DFT results

HSE06 on r2SCAN+rVV10 geometries predicts that a vacuum-separated ZrO2 (100) slab containing 8 cation planes and constructed from the tetragonal structure (space group P42/nmc) (3.6 × 3.6 × 5.2 Å cell setting, -1.5% equibiaxial strain, adsorbate-free) (remark: not checked against measurements; the film left that phase as it relaxed, and what it became depends on the search) has a slab excess energy over the equally strained bulk, divided by the combined area of both faces of 1.181 J/m2, a relative energy (unstrained monoclinic P21/c bulk taken as zero) of 440.9 meV per cation and an absolute value of the vacuum-level discontinuity across the film of 0.00 eV. one-shot HSE06 on r2SCAN+rVV10 orbitals and geometries predicts that a free-standing HfO2 slab (parent phase: polar orthorhombic Pca21, orientation: (011), cation layers: 8) (clean slab at -1.5% equibiaxial strain, polar axis along [001], surfaces named for the initial (as-cut) polarization direction) (remark: not checked against measurements; the film left that phase as it relaxed, and what it became depends on the search) has a slab excess energy over the equally strained bulk, divided by the combined area of both faces of 1.279 J/m2 and a relative energy (unstrained monoclinic P21/c bulk taken as zero) of 452.8 meV per cation.